First-principles data

Crystal & Space group & Case & Method & Remark & Result \\
\hline
tetragonal K4RhO5 & I4 & neutral Cu at an interstitial site (Cu_{i}), 30-atom cell, from the pure elements & HSE06 & doubtful: it includes the strain energy of another functional's geometry & formation energy 0.64 eV \\
monoclinic YLu7C3N & Cm & - & PBEsol & - & volume 19.6 A^3/atom \\
Ca4TiN4 & P-1 & Sc substituting for Ti, 1 in 4 & HSE06 & - & calculated maximum gap around the Fermi energy 1.794 eV; calculated electronic gap between occupied and empty levels 0.296 eV; total spin moment per cell 1 μ_B; max. atomic spin moment ms 0.503 μ_B \\
orthorhombic Sr2MgSb2 & Cmc2_1 & - & r2SCAN & - & calculated VBM–CBM gap 1.27 eV \\
monoclinic Ca6SeTeS4 & C2 & - & PBEsol & - & elastic Debye temperature θD 379.4 K \\
trigonal ordered Sn0.5Ge0.5 & P3m1 & neutral native Sn interstitial (Sn_{i}), 36-atom cell, Ge-rich & SG4 & doubtful: it includes the strain energy of another functional's geometry & formation energy 0.15 eV \\
monoclinic ZrTi2Se6 & C2/m & 2D form, 2 layers & r2SCAN+D3(BJ)-ATM & - & cleavage energy 0.29 J/m² \\
hexagonal Hf5Si3 & P6_3/mcm & Ga dopant on a Si site (Ga_{Si}), 1 in 12 & r2SCAN & - & lattice parameter along the a axis 7.870 Å; c-axis lattice parameter 5.493 Å; ⟨d⟩ from the doped site to its 11 NNs 2.903 Å; ΔV/V (per-atom volumes) 0.465 % \\
MgSnPAs & Cc & (010) surface, 4.2 Å film & r2SCAN & - & calculated VBM–CBM gap 1.68 eV \\
monoclinic Sr3LiIn2 & P2/m & - & HSE06 & - & calculated VBM–CBM gap 0.00 eV \\
triclinic BaSbH & P1 & - & PBEsol & - & lattice parameter along the a axis 5.353 Å; b lattice parameter 5.441 Å; c-axis lattice parameter 6.541 Å \\
(010)-oriented monoclinic BaAgSbSe3 surface & P2_1/m & 6.3 Å film & HISS+SOC & - & calculated VBM–CBM gap 1.34 eV \\